HISS run on tetragonal La2Y2Ge2O (space group I4/mmm) finished: theoretical bandgap = 0.00 eV
HSE06 run on hexagonal Zr6RuTeSe (space group P-6) finished: mean atomic volume = 20.5 Å^3/atom
r2SCAN+SOC run on Ta2NbMo5 (space group I4/mmm) finished: D(E) averaged from about 0.2 eV below to about 0.2 eV above E_F = 0.508 states/eV per atom
r2SCAN run on orthorhombic SmAg2Si2 (space group Fmmm) finished: D(E) averaged from about 0.4 eV below to about 0.4 eV above E_F = 0.841 states/eV per atom, highest spin moment of any atom = 5.597 μ_B
LDA run on monoclinic HfSnSe2Te2(1 0 0) slab (space group C2/m), 12.5 Å slab finished: D(E) averaged from about 0.2 eV below to about 0.2 eV above E_F = 0.408 states/eV per atom
r2SCAN run on Zr2MoAu (space group P4/mmm), (110) surface, 9.6 Å film finished: surface energy γ = 1.84 J/m2
r2SCAN run on tetragonal Ca5GaGe2 (space group I4/mcm), In on the Ga site, 1 of 4 replaced finished: unit cell dimension a = 7.776 angstrom, unit-cell parameter c = 15.03 angstrom, ⟨d⟩ from the doped site to its 8 NNs = 3.372 angstrom, volume change per atom = 1.057 %
LDA run on AuAg (space group Pmma), (001) surface, 5.0 Å film finished: D(E) averaged from about 0.2 eV below to about 0.2 eV above E_F = 0.251 states/eV per atom